{"compound": "antifluorite Rb₂Se", "space_group": "Fm3̄m", "system": "(110) plane strained biaxially by +0.8%", "method": "PBE0@PBE", "computed lowest direct bandgap [eV]": 3.563}